InS, sheet, -1.5% biaxial strain in its plane by PBE0@PBE → ionization potential (IP) 7.39 eV
AsSbSeTe2, sheet, +1.5% biaxial strain in its plane by PBEsol → ionization potential (IP) 5.06 eV
Sb2Se3, sheet, +4% uniaxial strain along a shortest lattice vector, other dimensions held by PBEsol → ionization potential (IP) 5.30 eV
Mo2SSe3, sheet by WC (remark: doubtful) → ionization potential (IP) 5.61 eV